First-principles data

reactant complex of the gas-phase ligand exchange TaH3Cp2 + AlH3 → TaH4Cp + AlH2Cp, spin multiplicity 1 / ωB97X-D3(BJ) / distance between the Ta and C atoms whose bond is broken in the reaction: 2.38 angstrom / MBO of the Ta–C bond that breaks in the reaction: 2.13 / distance between the Al and H atoms whose bond is broken in the reaction: 1.61 angstrom / MBO of the Al–H bond that breaks in the reaction: 0.91 / Ta–H distance (bond formed in the reaction): 3.43 angstrom / Mayer bond index of the Ta-H bond that the reaction creates: 0.04